Simulation summary

compound, symmetry, case, functional, remark, surface energy [J/m²]
MnFeAl2, "I4/mmm, no. 139", (100)-oriented surface, r2SCAN, -, 1.85
TlLa7GaAl7O24, "R3, no. 146", (2-1-13)-oriented surface, r2SCAN, -, 1.49
LaReBeB3, Pbam, (211) surface, r2SCAN, -, 1.86
Hf2BN, "P63/mmc, no. 194", (0001)-oriented surface, r2SCAN, -, 2.62
BaNi5Ga3, P4/mbm, "(001) surface, no spin", r2SCAN, -, 0.85
GeSiB5, "P21/c, no. 14", (10-1)-oriented surface, r2SCAN, -, 2.22
MoB2S4, "P-6, no. 174", (10-13)-oriented surface, r²SCAN+rVV10, perhaps lowered by a distortion, 1.01
Y3Pd3Ga8, "Immm, no. 71", (011)-oriented surface, r2SCAN, -, 1.34
Fe2P-type Pt2Ge, "P-62m, no. 189", (21-31)-oriented surface, r2SCAN, -, 1.27
LaNb3O9, Pna21, (100) surface, r2SCAN, -, 1.16
Co5Ni2Pt5, "P4/mmm, no. 123", (001)-oriented surface, r2SCAN, -, 2.25
Ti2Pd5, "C2/c, no. 15", (010)-oriented surface, r2SCAN, -, 1.70
CoNi2, "R-3m, no. 166", (10-11)-oriented surface, r2SCAN, -, 2.30
Ti4Co7Si4, P-43m, (211) surface, r2SCAN, -, 2.67
InGaAs2, P-42c, (001) surface, r²SCAN+rVV10, -, 0.95
RbDyTe2, "R-3m, no. 166", (10-17)-oriented surface, r2SCAN, -, 0.33
Ta4RhPt7, "C2, no. 5", (131)-oriented surface, r2SCAN, -, 2.40
Cd14GeTe16, "P1, no. 1", (01-1)-oriented surface, r²SCAN+rVV10, -, 0.38
BiOS, "I4/mmm, no. 139", (001)-oriented surface, r²SCAN+rVV10, may be polar, 0.69
Ca2HfSiO6, "P21/c, no. 14", (001)-oriented surface, r2SCAN, -, 1.36
MgZnSe2, Pna21, (120) surface, r²SCAN+rVV10, -, 0.54
Ba2NI, "R-3m, no. 166", (0001)-oriented surface, r²SCAN+rVV10, -, 0.54
BaSrNi4V4O16, I-4c2, (112) surface, r²SCAN+U, -, 0.93
Sr3AlN3, P21/c, (11-1) surface, r²SCAN+rVV10, -, 0.96